Computed values

| formula | symmetry | system | method | remark | energy of substitution [eV] |
|---|---|---|---|---|---|
| tetragonal Ti$_2$Nb$_5$Mo | I4/mmm, No. 139 | tungsten substitutional on niobium (WNb) (14-fold site), 1 in every 20 substituted | MS0 | doubtful: it includes the strain energy of another functional's geometry | -0.04 |
| ZrRuSb | F-43m | Si substituting for Sb, 1 in 8 | PET-MAD-S 1.6 (machine-learned potential) | - | 0.97 |
| CsCl-type CoSi | Pm-3m | Mn substituting for Si, 1 in 16 | GGA-PBEsol | - | 0.00 |
| thortveitite-type manganous pyrophosphate | C2/m, No. 12 | bismuth substitutional on manganese (BiMn), 1 in every 8 substituted | GGA-PBEsol | not the ground state | 2.19 |
| tetragonal YRu$_4$P$_2$ | P4$_2$/mnm, No. 136 | copper substitutional on ruthenium (CuRu), 1 in every 16 substituted | SevenNet-l3i5 (machine-learned potential) | - | 0.32 |
| monoclinic PdGeS$_2$Se | C2/m, No. 12 | tellurium substitutional on sulfur (TeS) (2-fold site), 1 in every 12 substituted | HSE | doubtful: it includes the strain energy of another functional's geometry | 0.54 |
| tetragonal LaScGa$_6$ | P4/mmm, No. 123 | indium substitutional on gallium (InGa) (next to 8 Ga and 4 La), 1 in every 24 substituted | r²SCAN | - | 0.21 |
| MgCdZn2Se4 | I-42m | S substituting for Se, 1 in 16 | HSE | doubtful: it includes the strain energy of another functional's geometry | -0.08 |
| tetragonal silver zinc tin sulfide | I$\bar{4}$2m, No. 121 | titanium substitutional on tin (TiSn), 1 in every 4 substituted | SG4 | doubtful: it includes the strain energy of another functional's geometry | -2.11 |
| monoclinic YHOS | P2$_1$/m, No. 11 | magnesium substitutional on yttrium (MgY), 1 in every 8 substituted | HSE | doubtful: it includes the strain energy of another functional's geometry | 4.97 |
| monoclinic Ti$_3$B$_4$ | C2/m, No. 12 | tin substitutional on titanium (SnTi) (7-fold site), 1 in every 15 substituted | PET-OMAD-S (machine-learned potential) | - | 3.51 |
| 1T-palladium diselenide | P$\bar{3}$m1, No. 164 | platinum substitutional on palladium (PtPd), 1 in every 9 substituted | SCAN+rVV10 | - | -0.51 |
| kesterite CZTSe | - | chlorine substitutional on selenium (ClSe), 1 in every 20 substituted | WC | doubtful: it includes the strain energy of another functional's geometry | -0.36 |
| cubic manganese aluminum | Pm$\bar{3}$m, No. 221 | zinc substitutional on manganese (ZnMn), 1 in every 16 substituted | GGA-PBEsol | - | 0.63 |
| 1T-platinum diselenide | - | yttrium substitutional on platinum (YPt), 1 in every 9 substituted | r2SCAN+D3(BJ) | doubtful | -2.52 |
| tetragonal potassium perruthenate | I4$_1$/a, No. 88 | strontium substitutional on potassium (SrK), 1 in every 4 substituted | r²SCAN | doubtful | -3.30 |
| 3C-gallium(III) phosphide | - | palladium substitutional on gallium (PdGa), 1 in every 27 substituted | PET-OMat-S (machine-learned potential) | - | 1.65 |
| monoclinic ScAs$_3$S$_6$ | P2$_1$/m, No. 11 | chlorine substitutional on sulfur (ClS) (site 2 of 6), 1 in every 24 substituted | r2SCAN+D3(BJ) | - | 0.19 |
| orthorhombic Cd$_4$Hg$_2$S$_3$Se$_3$ | Pmm2, No. 25 | phosphorus substitutional on selenium (PSe) (site 1 of 3), 1 in every 6 substituted | HSE | doubtful: it includes the strain energy of another functional's geometry | 2.65 |
| B2 RuAl | Pm-3m | Au substituting for Al, 1 in 16 | r²SCAN | - | 2.97 |
| WC-type niobium mononitride | - | nickel substitutional on niobium (NiNb), 1 in every 18 substituted | GGA-PBEsol | - | 3.51 |
| monoclinic ordered WS$_{0.25}$Te$_{1.75}$ | Cm, No. 8 | chlorine substitutional on tellurium (ClTe) (site 2 of 7), 1 in every 14 substituted | HSE | doubtful: it includes the strain energy of another functional's geometry | 0.66 |
| tetragonal Pt$_2$AgSe$_4$ | I4$_1$/amd, No. 141 | antimony substitutional on platinum (SbPt), 1 in every 8 substituted | PET-OMat-S (machine-learned potential) | - | 0.72 |
| trigonal Hf$_4$S$_3$Se$_4$Te | P3m1, No. 156 | lutetium substitutional on hafnium (LuHf) (site 2 of 4), 1 in every 12 substituted | optB88-vdW | doubtful: it includes the strain energy of another functional's geometry | 0.01 |